Computed values

amorphous indium gallium zinc oxide with an atomic ratio of In:Ga:Zn = 10:1:1, In atom (bonded to 6 O; 2.97 Å from the defect) at an O vacancy holding two H (charge 0; as two H on metals; the missing O was bonded to 4 In; nearest metals In at 2.1 Å, In at 2.2 Å, In at 2.3 Å, In at 2.3 Å and In at 3.4 Å) by r²SCAN (remark: such values missed their lab check, which had only other elements; a learned potential made the glass) => quadrupole coupling constant C_Q of ¹¹⁵In -179 MHz, asymmetry η_Q of the quadrupole coupling tensor 0.62
S on the Ru site at the coincidence interface between RuAl(110) and Ta-terminated TaN(0001) in the WC structure, substituting on the most open Ru site, one solute atom per 1.51 nm², matched at 6:10 surface cells, rotated by 24.7°, TaN strained by 1.6% and -0.5% by r²SCAN (remark: not checked against measurements; an idealized interface, with no sites tried inside the TaN; the solute relaxes over 1 Å off that site) => solute binding energy relative to a substitutional site in bulk RuAl, negative if bound -1.39 eV